{"formula": "matlockite-type europium oxychloride", "case": "H atom occupying an O lattice site (HO), 1 in 8", "xc": "SevenNet-0 (machine-learned potential)", "energy of substitution [eV]": 1.99}
{"formula": "magnesium heptaboride", "sg": "#12", "case": "N atom occupying a B lattice site (NB) (site 2 of 5), 1 in 56", "xc": "r2SCAN+SOC", "energy of substitution [eV]": 0.28}